First-principles data

PbO (space group Pbcm) by GGA-PBE → formation energy -1.08 eV atom⁻¹ [measured: formation enthalpy = -52.07 kcal/mol (yellow, orthorhombic, 298 K)]
Be2(BO3)Br (space group P3) by r2SCAN+rVV10 → net magnetic moment μ 0.00 μB/atom
RbCr2F6 (space group Imma) by r2SCAN+U → computed band gap 0.80 eV
EuNbO4 (space group I41/amd) by r2SCAN meta-GGA (remark: the magnetic order is undecided) → net magnetic moment μ 0.00 μB/atom
O3-LiVO2 by r2SCAN+U+rVV10 (remark: the magnetic order is undecided) → maximum on-site magnetic moment 1.47 μB, saturation magnetisation μ_0M_s 0.00 T
CmBO3 (space group P-1) by r2SCAN meta-GGA → volume 12.6 Å3/atom
Cs2Tl2Bi (space group Cmce) by GGA-PBE → density 5.46 g/cm^3, formation energy ΔE_cp relative to the most competing phases -23 meV/atom, cohesive energy per atom 1.87 eV atom⁻¹
PaCo2Ge2 (space group I4/mmm) by r2SCAN meta-GGA → net magnetic moment μ 0.23 μB/atom
KPt3Ge2 (space group Cmcm) by r2SCAN meta-GGA → net magnetic moment μ 0.00 μB/atom
Li3BeO(PO4) (space group Pna21) by r2SCAN meta-GGA → formation energy -2.61 eV atom⁻¹
NiCoO2(OH)2 (space group P1) by r2SCAN+U+rVV10 → volume 7.8 Å3/atom
Cs2NaP7 (space group P1) by HSEsol → formation energy -0.41 eV atom⁻¹
NaYHg4O4 (space group C2/c) by r2SCAN meta-GGA → formation energy -1.40 eV atom⁻¹
NaCaSi4 (space group I-4m2) by r2SCAN meta-GGA → net magnetic moment μ 0.00 μB/atom
ScWO4 (space group Pmc21) by r2SCAN+U (remark: the magnetic order is undecided) → net magnetic moment μ 0.17 μB/atom
ordered Rb0.4Na0.6N3 (space group C2/m) by r2SCAN meta-GGA → volume 16.9 Å3/atom